DFT results

surface reaction (CH3)2NNH2_ads → CH3N(CH2)NH2_ads + H_ads on Ir(111) with 2.9 × 10¹⁴ cm⁻² of preadsorbed CH2CHCH2, surface cell area 1.03 nm²
functional: harmonic transition-state theory on RPBE//rev-vdW-DF2
remark: the layer rearranges into a higher form than its reference, and a lower one may exist; may be too fast, as any rise to the separated fragments isn't counted; the reactant is unbound in this method, so this means little
decadic logarithm of the forward rate coefficient in s⁻¹ at 200 °C: 7.6
decadic logarithm of the forward rate coefficient in s⁻¹ at 300 °C: 8.6
decadic logarithm of the forward rate coefficient in s⁻¹ at 400 °C: 9.3

dissociation of adsorbed Ru(dmpd)2 into adsorbed Ru(CH$_3$C(CH)CHC(CH$_2$)CH$_3$)(dmpd) and adsorbed H on Ru(0001) carrying 3.8 preadsorbed NH per nm², 1.59 nm² cell, dmpd: 2,4-dimethylpentadienyl
functional: harmonic transition-state theory on rev-vdW-DF2
remark: this method missed its lab check on clean surfaces' barriers; may be too fast, as any rise to the separated fragments isn't counted
decadic logarithm of the forward rate coefficient in s⁻¹ at 200 °C: 13.0
decadic logarithm of the forward rate coefficient in s⁻¹ at 300 °C: 13.1
decadic logarithm of the forward rate coefficient in s⁻¹ at 400 °C: 13.1

reaction Ni(Me-amd)2* → Ni(Me-amd)* + Me-amd* on Ni/Si-terminated NiSi(111) precovered with 7.8 Ni per nm², 1.54 nm² cell, Me-amd: N,N'-dimethylacetamidinate
functional: harmonic transition-state theory on RPBE//rev-vdW-DF2
remark: the surface itself rearranges; the saddle has no imaginary mode on a rigid slab; may be too fast, as any rise to the separated fragments isn't counted
decadic logarithm of the forward rate coefficient in s⁻¹ at 200 °C: 3.6
decadic logarithm of the forward rate coefficient in s⁻¹ at 300 °C: 5.0
decadic logarithm of the forward rate coefficient in s⁻¹ at 400 °C: 6.0

SiCl$_3$I* → SiCl$_3$* + I* on the Si/Ti-terminated C54-TiSi$_2$(131) surface (lattice parameters a < b < c)
functional: harmonic transition-state theory on optB88-vdW//rev-vdW-DF2
remark: the same calculation in rev-vdW-DF2 missed its lab check on barriers; an adsorbate has partly split; it probably has a faster way to split
decadic logarithm of the forward rate coefficient in s⁻¹ at 200 °C: 10.0
decadic logarithm of the forward rate coefficient in s⁻¹ at 300 °C: 10.4
decadic logarithm of the forward rate coefficient in s⁻¹ at 400 °C: 10.6

dissociation of adsorbed Ni(CH$_2$CHCH$_2$)$_2$ into adsorbed Ni(CH$_2$CHCH$_2$) and CH$_2$CHCH$_2$ on the Al/Ni-terminated NiAl(110) surface already bearing 2.1 CH$_2$CHCH$_2$ per nm², surface cell area 0.94 nm²
functional: harmonic transition-state theory on RPBE//rev-vdW-DF2
remark: may be too fast, as any rise to the separated fragments isn't counted; the reactant is unbound in this method, so this means little
decadic logarithm of the forward rate coefficient in s⁻¹ at 200 °C: 11.8
decadic logarithm of the forward rate coefficient in s⁻¹ at 300 °C: 12.2
decadic logarithm of the forward rate coefficient in s⁻¹ at 400 °C: 12.4

reaction Al(CH3)3* → Al(CH3)2* + CH3* on Al-terminated RuAl(100) precovered with 2.5 Me-amd per nm², 1.61 nm² cell, Me-amd: N,N'-dimethylacetamidinate
functional: harmonic transition-state theory on optB88-vdW//rev-vdW-DF2
remark: the same calculation in rev-vdW-DF2 missed its lab check on clean surfaces' barriers; the layer rearranges into a higher form than its reference, and a lower one may exist
decadic logarithm of the forward rate coefficient in s⁻¹ at 200 °C: 3.8
decadic logarithm of the forward rate coefficient in s⁻¹ at 300 °C: 5.5
decadic logarithm of the forward rate coefficient in s⁻¹ at 400 °C: 6.6
lg(k$_{rev}$/s⁻¹) at 300 °C, site-normalised, unit coverages: 6.1

oxygen-assisted abstraction Mo(C$_6$H$_6$)(CO)$_3$* + O* → Mo(C$_6$H$_6$)(CO)$_2$* + CO$_2$* on Mo(110) precovered with 9.1 O per nm², surface cell area 1.75 nm²
functional: harmonic transition-state theory on rev-vdW-DF2
remark: this method missed its lab check on clean surfaces' barriers; the barrier may be far too high, as the path may not begin at the reactant's lowest pose; may be too fast, as any rise to the separated fragments isn't counted
200 °C forward rate constant per site at unit coverages, log10(k/s⁻¹): -34.8
300 °C forward rate constant per site at unit coverages, log10(k/s⁻¹): -26.5
400 °C forward rate constant per site at unit coverages, log10(k/s⁻¹): -20.6

AlH(CH$_3$)$_2$* ⟶ AlH(CH$_3$)* + CH$_3$* on Al/Sc-terminated Al$_3$Sc(111) with an I areal density of 5.2 atoms per nm², surface cell area 1.16 nm²
functional: harmonic transition-state theory on rev-vdW-DF2
remark: this method missed its lab check on clean surfaces' barriers; an adsorbed state may be short-lived; only an estimate, as no saddle converged
decadic logarithm of the forward rate coefficient in s⁻¹ at 200 °C: 2.8
decadic logarithm of the forward rate coefficient in s⁻¹ at 300 °C: 4.3
decadic logarithm of the forward rate coefficient in s⁻¹ at 400 °C: 5.4

dissociation of adsorbed Al(CH$_3$)$_3$ into adsorbed Al(CH$_3$)$_2$ and CH$_3$ on Al-terminated Al$_3$Ti(110) with 6.4 preadsorbed I atoms per nm², surface cell area 1.4 nm²
functional: harmonic transition-state theory on optB88-vdW//rev-vdW-DF2
remark: the same calculation in rev-vdW-DF2 missed its lab check on clean surfaces' barriers; the layer has a lower arrangement that the search missed; the layer rearranges into a higher form than its reference, and a lower one may exist
decadic logarithm of the forward rate coefficient in s⁻¹ at 200 °C: -0.3
decadic logarithm of the forward rate coefficient in s⁻¹ at 300 °C: 1.7
decadic logarithm of the forward rate coefficient in s⁻¹ at 400 °C: 3.0
log10(reaction probability per collision from the gas) at 300 °C, site blocking by the layer ignored: -10.0

reaction Si$_2$H$_6$* → 2 SiH$_3$* on Si-terminated TaSi$_2$(10$\bar{1}$2) precovered with 11.8 Si per nm², surface cell area 1.53 nm²
functional: harmonic transition-state theory on optB88-vdW//rev-vdW-DF2
remark: the same calculation in rev-vdW-DF2 missed its lab check on clean surfaces' barriers
decadic logarithm of the forward rate coefficient in s⁻¹ at 200 °C: 0.1
decadic logarithm of the forward rate coefficient in s⁻¹ at 300 °C: 2.1
decadic logarithm of the forward rate coefficient in s⁻¹ at 400 °C: 3.5
lg(k$_{rev}$/s⁻¹) at 300 °C, site-normalised, unit coverages: -9.2
log₁₀ of the surface reaction probability per collision from the gas phase at 300 °C: -8.7

SiFCH3* → SiCH3* + F* on Si-terminated HfSi(210) (b < c < a)
functional: harmonic transition-state theory on rev-vdW-DF2
remark: this method missed its lab check on barriers
decadic logarithm of the forward rate coefficient in s⁻¹ at 200 °C: 11.4
decadic logarithm of the forward rate coefficient in s⁻¹ at 300 °C: 11.6
decadic logarithm of the forward rate coefficient in s⁻¹ at 400 °C: 11.8
lg(k$_{rev}$/s⁻¹) at 300 °C, site-normalised, unit coverages: 11.3

reaction Hf(N(CH3)2)3Cp(NH)* + H* → Hf(N(CH3)2)2Cp(NH)* + HN(CH3)2* on Hf/N-terminated HfN(100)
functional: harmonic transition-state theory on RPBE//rev-vdW-DF2
remark: a much lower path may exist; only an estimate, as no saddle converged
200 °C forward rate constant per site at unit coverages, log10(k/s⁻¹): -7.7
300 °C forward rate constant per site at unit coverages, log10(k/s⁻¹): -4.1
400 °C forward rate constant per site at unit coverages, log10(k/s⁻¹): -1.6
lg(k$_{rev}$/s⁻¹) at 300 °C, site-normalised, unit coverages: -4.8

SiClCH3* → SiCH3* + Cl* on Co/Si-terminated CoSi2(110)
functional: harmonic transition-state theory on r²SCAN+rVV10//rev-vdW-DF2
remark: the same calculation in rev-vdW-DF2 missed its lab check on barriers
decadic logarithm of the forward rate coefficient in s⁻¹ at 200 °C: 10.2
decadic logarithm of the forward rate coefficient in s⁻¹ at 300 °C: 10.6
decadic logarithm of the forward rate coefficient in s⁻¹ at 400 °C: 10.9
lg(k$_{rev}$/s⁻¹) at 300 °C, site-normalised, unit coverages: 5.0

surface step H$_2$* + Cl* → HCl* + H* on an Rh(211) slab carrying 5.6 preadsorbed Cl atoms per nm², surface cell area 1.07 nm²
functional: harmonic transition-state theory on RPBE//rev-vdW-DF2
200 °C forward rate constant per site at unit coverages, log10(k/s⁻¹): 4.7
300 °C forward rate constant per site at unit coverages, log10(k/s⁻¹): 6.1
400 °C forward rate constant per site at unit coverages, log10(k/s⁻¹): 7.2
lg(k$_{rev}$/s⁻¹) at 300 °C, site-normalised, unit coverages: 5.4

reaction Ta(NH2)Cp(CO)2* → TaCp(CO)2* + NH2* on N-terminated ε-TaN(10-11)
functional: harmonic transition-state theory on rev-vdW-DF2
remark: this method missed its lab check on barriers; further bonds break past the saddle
decadic logarithm of the forward rate coefficient in s⁻¹ at 200 °C: 8.2
decadic logarithm of the forward rate coefficient in s⁻¹ at 300 °C: 9.0
decadic logarithm of the forward rate coefficient in s⁻¹ at 400 °C: 9.6

the reaction Al(C2H5)3Cl* → Al(C2H5)2Cl* + C2H5* on Al/Cu-terminated θ-CuAl2(101)
functional: harmonic transition-state theory on r²SCAN+rVV10//rev-vdW-DF2
remark: the same calculation in rev-vdW-DF2 missed its lab check on barriers; an earlier saddle may be higher; only an estimate, as no saddle converged
decadic logarithm of the forward rate coefficient in s⁻¹ at 200 °C: 10.7
decadic logarithm of the forward rate coefficient in s⁻¹ at 300 °C: 11.1
decadic logarithm of the forward rate coefficient in s⁻¹ at 400 °C: 11.3
lg(k$_{rev}$/s⁻¹) at 300 °C, site-normalised, unit coverages: 1.7

reaction AlH(acac)* → AlH* + acac* on Al/Cu-terminated η2-CuAl(001) (axes b < c < a), acac: acetylacetonate
functional: harmonic transition-state theory on RPBE//rev-vdW-DF2
remark: a much lower path may exist; DFT didn't follow the whole path
decadic logarithm of the forward rate coefficient in s⁻¹ at 200 °C: 1.6
decadic logarithm of the forward rate coefficient in s⁻¹ at 300 °C: 3.9
decadic logarithm of the forward rate coefficient in s⁻¹ at 400 °C: 5.6
lg(k$_{rev}$/s⁻¹) at 300 °C, site-normalised, unit coverages: 5.6

the reaction SiI3CH3* → CH3* + SiI3* on Si/Ti-terminated Ti5Si3(0001)
functional: harmonic transition-state theory on rev-vdW-DF2
remark: this method missed its lab check on barriers; the program warned about an electronic state; it probably has a faster way to split; only an estimate, as no saddle converged; further bonds break past the saddle
decadic logarithm of the forward rate coefficient in s⁻¹ at 200 °C: 9.9
decadic logarithm of the forward rate coefficient in s⁻¹ at 300 °C: 10.6
decadic logarithm of the forward rate coefficient in s⁻¹ at 400 °C: 11.1
lg(k$_{rev}$/s⁻¹) at 300 °C, site-normalised, unit coverages: -11.2
log₁₀ of the surface reaction probability per collision from the gas phase at 300 °C: 0.0

reaction Zr(CH3O)(MeCp)2(CH3)* → Zr(CH3O)(MeCp)(CH3)* + (MeCp)* on Al-terminated D023-ZrAl3(110)
functional: harmonic transition-state theory on optB88-vdW//rev-vdW-DF2
remark: the same calculation in rev-vdW-DF2 missed its lab check on barriers; the saddle is mainly another motion than the bond's breaking
decadic logarithm of the forward rate coefficient in s⁻¹ at 200 °C: 4.2
decadic logarithm of the forward rate coefficient in s⁻¹ at 300 °C: 5.8
decadic logarithm of the forward rate coefficient in s⁻¹ at 400 °C: 6.9
lg(k$_{rev}$/s⁻¹) at 300 °C, site-normalised, unit coverages: -0.7
log₁₀ of the surface reaction probability per collision from the gas phase at 300 °C: -2.0

elementary step PtF$_2$* + H* → PtF* + HF* on Pt(111)
functional: harmonic transition-state theory on r²SCAN+rVV10//rev-vdW-DF2
remark: the same calculation in rev-vdW-DF2 missed its lab check on barriers; the path may rise further; only an estimate, as no saddle converged
200 °C forward rate constant per site at unit coverages, log10(k/s⁻¹): 8.0
300 °C forward rate constant per site at unit coverages, log10(k/s⁻¹): 9.0
400 °C forward rate constant per site at unit coverages, log10(k/s⁻¹): 9.6
lg(k$_{rev}$/s⁻¹) at 300 °C, site-normalised, unit coverages: 5.0

the reaction CH3N(C)CH2CHCH2* → CH3N(C)CH2CCH2* + H* on Ni(111)
functional: harmonic transition-state theory on rev-vdW-DF2
remark: this method missed its lab check on barriers
decadic logarithm of the forward rate coefficient in s⁻¹ at 200 °C: 7.4
decadic logarithm of the forward rate coefficient in s⁻¹ at 300 °C: 8.5
decadic logarithm of the forward rate coefficient in s⁻¹ at 400 °C: 9.2
lg(k$_{rev}$/s⁻¹) at 300 °C, site-normalised, unit coverages: 8.0

the reaction AlH3(N(CH3)3)* → AlH2(N(CH3)3)* + H* on Al/Rh-terminated RhAl(110) precovered with 15.8 Rh per nm², 1.01 nm² cell
functional: harmonic transition-state theory on RPBE//rev-vdW-DF2
remark: an adsorbed state may be short-lived; it may split as it lands; may be too fast, as any rise to the separated fragments isn't counted
decadic logarithm of the forward rate coefficient in s⁻¹ at 200 °C: 12.6
decadic logarithm of the forward rate coefficient in s⁻¹ at 300 °C: 12.7
decadic logarithm of the forward rate coefficient in s⁻¹ at 400 °C: 12.8

dissociation of Al(CH$_3$)$_2$Cl* into Al(CH$_3$)Cl* and CH$_3$* on the Al-terminated Al$_3$Ta(110) slab precovered by CH$_3$O at 8.6 per nm², surface cell area 1.4 nm²
functional: harmonic transition-state theory on r²SCAN+rVV10//rev-vdW-DF2
remark: the same calculation in rev-vdW-DF2 missed its lab check on clean surfaces' barriers; an adsorbed state may be short-lived; the layer has a lower arrangement that the search missed; the surface itself rearranges; the layer rearranges into a higher form than its reference, and a lower one may exist; may be too fast, as any rise to the separated fragments isn't counted
decadic logarithm of the forward rate coefficient in s⁻¹ at 200 °C: -8.7
decadic logarithm of the forward rate coefficient in s⁻¹ at 300 °C: -5.4
decadic logarithm of the forward rate coefficient in s⁻¹ at 400 °C: -3.1

surface reaction Mo(NH$_2$)(PF$_3$)$_2$(ads) → Mo(NH)(PF$_3$)$_2$(ads) + H(ads) on the Mo/N-terminated (001) plane of β-Mo$_2$N
functional: harmonic transition-state theory on rev-vdW-DF2
remark: this method missed its lab check on barriers
decadic logarithm of the forward rate coefficient in s⁻¹ at 200 °C: 2.3
decadic logarithm of the forward rate coefficient in s⁻¹ at 300 °C: 4.4
decadic logarithm of the forward rate coefficient in s⁻¹ at 400 °C: 5.8
lg(k$_{rev}$/s⁻¹) at 300 °C, site-normalised, unit coverages: 2.5